Computed values

Task: estimate the r2SCAN+rVV10 result for orthorhombic Au2BaSiS4 (#23).
Answer: magnetic moment 0.00 μB/atom

Task: estimate the r2SCAN+rVV10 result for monoclinic PbTlNaO2 (#11).
Answer: magnetic moment 0.00 μB/atom

Task: estimate the r2SCAN+U result for orthorhombic Cs3FeO5P (#40).
Answer: volume per atom 21.8 Å³ per atom

Task: estimate the r²SCAN result for monoclinic UKRb2F6 (#14) (remark: the magnetic order is undecided).
Answer: magnetic moment 0.30 μB/atom

Task: estimate the r2SCAN+rVV10 result for monoclinic AuPbAgS2 (#15).
Answer: magnetic moment 0.00 μB/atom

Task: estimate the GGA-PBE result for monoclinic Cr2AlO5 (#15).
Answer: volume per atom 9.6 Å³ per atom

Q: What does GGA-PBE give for ferroelectric NaNO2?
A: The elastic shear modulus is 11.2 GPa and the E-modulus is 29 GPa.

Task: estimate the GGA-PBE result for hexagonal InNi3CaLi (#186).
Answer: ρ_calc 5.71 g/cm3, energy above the lowest-energy combination of other phases 64 meV per atom, atomization energy per atom 3.51 eV/atom and DOS at the Fermi level 0.63 per eV per atom

Task: estimate the r2SCAN+rVV10 result for orthorhombic TlGeBr3 (#33).
Answer: volume per atom 31.9 Å³ per atom

Task: estimate the r²SCAN result for orthorhombic Mn2HfB4 (#71).
Answer: volume per atom 9.2 Å³ per atom

Q: What does r²SCAN give for Gd4Ni3Os3Ga2 (C2/m)?
A: The ΔEf is -0.38 eV/atom.

Task: estimate the r²SCAN result for Ti3O (P-31c).
Answer: ρ_calc 4.91 g/cm3, energy above the lowest-energy combination of other phases -16 meV per atom, atomization energy per atom 5.75 eV/atom and DOS at the Fermi level 0.53 per eV per atom

Q: What does DFT-LDA give for rhombohedral SnAuY (#160)?
A: The ΔEf is -0.93 eV/atom.

Q: What does HSE give for orthorhombic Th2SbON (#67)?
A: The calculated Eg is 0.99 eV.

Task: estimate the r²SCAN result for tetragonal IrMnHf2 (#123) (element: H).
Answer: average binding energy of interstitial H 0.26 eV/atom, relative volume change on filling with hydrogen 3.1 %, ΔE vs. competing phases (H-filled host) 119 meV per atom, magnitude of ΔV per incorporated H atom 2.1 Å³ and mean binding energy of the H atoms taken up on filling 0.26 eV

Task: estimate the r²SCAN result for rhombohedral CrAuS2 (#166).
Answer: ρ_calc 6.74 g/cm3, energy above the lowest-energy combination of other phases -62 meV per atom and atomization energy per atom 3.96 eV/atom